First-principles data

The reaction La-O + NH3 → La-NH2 + H-O of one molecule with one La-O bond in a-La2Si2O7 (barrier top at a typical 2.64 Å bond, attacked La 8-fold coordinated by O, leaving O bound to 1 Si and 3 La at 94°, 98° and 113° to the bond) was studied in r2SCAN+rVV10 (remark: a learned potential made the glass; other bonds change too; the attacked bond doesn't fully break; a higher saddle may lie on the way), where its Bader charge on La at the site of attack equals 2.19 e, its QTAIM charge of the leaving O atom equals -1.47 e, its atoms-in-molecules (AIM) net charge of the molecule's nitrogen equals -1.48 e and its AIM charge on the hydrogen atom being transferred equals 0.61 e.